First-principles data

- overall ALD reaction MoO₂I₂(g) + 3 CH₃CH(CH₃)OH(g) → Mo(s) + 3 CH₃C(CH₃)O(g) + 2 H₂O(g) + 2 HI(g): r2SCAN+rVV10//rev-vdW-DF2 (remark: this method missed its lab check, putting depositions too far uphill) electronic energy change of the reaction, ΔE 2.98 eV, Gibbs free energy change at 200 °C for gaseous reactants and products each at 1 bar 0.31 eV, Gibbs free energy change at 300 °C for gaseous reactants and products each at 1 bar -0.15 eV, Gibbs free energy change at 400 °C for gaseous reactants and products each at 1 bar -0.62 eV